DFT results

orthorhombic scandium(III) selenide (Sc2Se3) (Immm), +1% uniaxial strain along [010], other dimensions held by r2SCAN -> energy relative to the unstrained structure 1.007 meV atom⁻¹, uniaxial stress (+ tensile, − compressive) 1.413 GPa
ScAl3N4 (P3m1), -0.5% biaxial strain in the (0001) plane by PBEsol -> energy relative to the unstrained structure 0.654 meV atom⁻¹, ⟨σ_∥⟩ (tension positive) -1.736 GPa
Al3PSb2 (P3m1), +1.6% uniaxial strain along [0001] by r2SCAN -> energy relative to the unstrained structure 2.466 meV atom⁻¹, uniaxial stress (+ tensile, − compressive) 1.870 GPa
monoclinic InGa2BSb4 (Pm), +3% biaxial strain in the (001) plane by r2SCAN+D4 -> energy relative to the unstrained structure 17.32 meV atom⁻¹, ⟨σ_∥⟩ (tension positive) 3.257 GPa
trigonal ordered Mg0.75Zn0.25O (P3m1), +2% uniaxial strain along [0001], other dimensions held by BLYP -> energy relative to the unstrained structure 3.055 meV atom⁻¹, uniaxial stress (+ tensile, − compressive) 3.784 GPa
orthorhombic ordered Mg0.25Zn0.75O (Cmmm), -3.6% uniaxial strain along [100], other dimensions held by PET-MAD-S 1.6 (machine-learned potential) -> energy relative to the unstrained structure 12.95 meV atom⁻¹, uniaxial stress (+ tensile, − compressive) -12.39 GPa
trigonal TiP2O6F2 (P-3m1), -1.5% biaxial strain in the (0001) plane by SevenNet-l3i5+D3(BJ) (machine-learned potential) -> energy relative to the unstrained structure 4.236 meV atom⁻¹, ⟨σ_∥⟩ (tension positive) -3.488 GPa
trigonal HfZrPtSe6 (P3m1), +1.12% shear strain between [11-20] and [1-100] by r2SCAN+D3(BJ) -> energy relative to the unstrained structure 0.491 meV atom⁻¹, shearing stress (τ) 0.583 GPa
Bi4SOSe2Cl4 (Cm), +1.5% uniaxial strain along [001] by PET-OMat-S+D3(BJ) (machine-learned potential) (remark: doubtful: it relaxed to a cell whose proportions differ from the given one's by over 8%) -> energy relative to the unstrained structure 0.409 meV atom⁻¹, uniaxial stress (+ tensile, − compressive) 0.275 GPa
tetragonal zinc aluminum selenide (ZnAl2Se4) (I-42m), +1% biaxial strain in the (110) plane by PBEsol+U -> energy relative to the unstrained structure 1.379 meV atom⁻¹, ⟨σ_∥⟩ (tension positive) 1.004 GPa
wolframite InTaO4 (P2/c), -0.5% uniaxial strain along [010] by r2SCAN -> energy relative to the unstrained structure 0.160 meV atom⁻¹, uniaxial stress (+ tensile, − compressive) -0.852 GPa
tetragonal ditantalum silicide (Ta2Si) (I4/mcm), -2.4% biaxial strain in the (110) plane by PET-OMAD-S (machine-learned potential) -> energy relative to the unstrained structure 21.86 meV atom⁻¹, ⟨σ_∥⟩ (tension positive) -9.708 GPa
CuZn2GaTe4 (I-42m), -1.6% biaxial strain in the (100) plane by AM05 -> energy relative to the unstrained structure 3.257 meV atom⁻¹, ⟨σ_∥⟩ (tension positive) -1.188 GPa
GaAl3N4 (C2/m), -1.5% biaxial strain in the (001) plane by r2SCAN -> energy relative to the unstrained structure 7.405 meV atom⁻¹, ⟨σ_∥⟩ (tension positive) -9.307 GPa
ZnO (P63mc), +1% biaxial strain in the (11-20) plane by PBEsol -> energy relative to the unstrained structure 1.395 meV atom⁻¹, ⟨σ_∥⟩ (tension positive) 1.922 GPa
tetragonal BaPbO3 (I4/mcm), -2% biaxial strain in the (100) plane by r2SCAN -> energy relative to the unstrained structure 8.939 meV atom⁻¹, ⟨σ_∥⟩ (tension positive) -4.730 GPa
wurtzite indium(III) arsenide, -1% uniaxial strain along [11-20] by LDA -> energy relative to the unstrained structure 0.598 meV atom⁻¹, uniaxial stress (+ tensile, − compressive) -0.731 GPa
cubic ordered Sr0.25Ca0.75O (Pm-3m), +3% biaxial strain in the (001) plane, other dimensions held by r2SCAN -> energy relative to the unstrained structure 20.06 meV atom⁻¹, ⟨σ_∥⟩ (tension positive) 6.668 GPa
trigonal ordered GaP0.75As0.25 (P3m1), +1% biaxial strain in the (11-20) plane by SCAN+rVV10 -> energy relative to the unstrained structure 2.826 meV atom⁻¹, ⟨σ_∥⟩ (tension positive) 1.904 GPa
trigonal Se (P3121), -2% biaxial strain in the (10-10) plane by PBEsol+D3(BJ) -> energy relative to the unstrained structure 5.722 meV atom⁻¹, ⟨σ_∥⟩ (tension positive) -1.906 GPa
MnP-type nickel monosilicide (Pnma), +2% biaxial strain in the (100) plane, other dimensions held by HSE06 -> energy relative to the unstrained structure 11.53 meV atom⁻¹, ⟨σ_∥⟩ (tension positive) 7.213 GPa
rhombohedral AgTaCl6 (R-3), +1.5% biaxial strain in the (0001) plane, other dimensions held by BEEF-vdW -> energy relative to the unstrained structure 0.607 meV atom⁻¹, ⟨σ_∥⟩ (tension positive) 0.494 GPa
monoclinic ordered SrCaMgAs0.5P1.5 (Cm), +0.75% shear strain between [001] and [010] by r2SCAN -> energy relative to the unstrained structure 0.179 meV atom⁻¹, shearing stress (τ) 0.302 GPa
trigonal Sr3SSe2 (P-3m1), -0.5% uniaxial strain along [1-100] by PBEsol -> energy relative to the unstrained structure 0.149 meV atom⁻¹, uniaxial stress (+ tensile, − compressive) -0.333 GPa
cubic tungsten triselenide (WSe3) (Pm-3m), +2.4% biaxial strain in the (001) plane, other dimensions held by PBEsol (remark: doubtful) -> energy relative to the unstrained structure 18.42 meV atom⁻¹
tetragonal Zn3CoN (P4/mmm), +2% uniaxial strain along [001] by SevenNet-0 (machine-learned potential) -> energy relative to the unstrained structure 2.495 meV atom⁻¹, uniaxial stress (+ tensile, − compressive) 3.297 GPa
trigonal ordered Ge0.75Si0.25 (P3m1), -1% biaxial strain in the (0001) plane by PET-OMat-S (machine-learned potential) -> energy relative to the unstrained structure 2.408 meV atom⁻¹, ⟨σ_∥⟩ (tension positive) -1.712 GPa
rhombohedral GaBP2 (R3m), +1% biaxial strain in the (0001) plane by optPBE-vdW -> energy relative to the unstrained structure 2.202 meV atom⁻¹, ⟨σ_∥⟩ (tension positive) 2.161 GPa
triclinic PdPtSn2S8 (P-1), +1.2% biaxial strain in the (100) plane by PET-MAD-S 1.6+D3(BJ) (machine-learned potential) -> energy relative to the unstrained structure 3.397 meV atom⁻¹, ⟨σ_∥⟩ (tension positive) 2.147 GPa
wurtzite aluminum nitride (P6_3mc), +2% uniaxial strain along [0001], other dimensions held by r2SCAN -> energy relative to the unstrained structure 4.793 meV atom⁻¹, uniaxial stress (+ tensile, − compressive) 7.718 GPa
monoclinic ordered Ba0.2Ca0.8Te (C2/m), -1.5% biaxial strain in the (001) plane by PBEsol -> energy relative to the unstrained structure 3.660 meV atom⁻¹, ⟨σ_∥⟩ (tension positive) -1.201 GPa
tetragonal KNa4CuO2Se (P4/mmm), -1.5% uniaxial strain along [001] by r2SCAN -> energy relative to the unstrained structure 1.350 meV atom⁻¹, uniaxial stress (+ tensile, − compressive) -1.429 GPa